First-principles data

When BaCa2O2S2Sr in P3m1, no. 156 is calculated with HSE06 hybrid DFT, the lattice parameter along the a axis is 4.177 Å, the unit cell dimension c is 13.03 Å, the ρ is 3.384 g/cm³ and the average distance from each atom to its closest neighbor is 2.391 Å.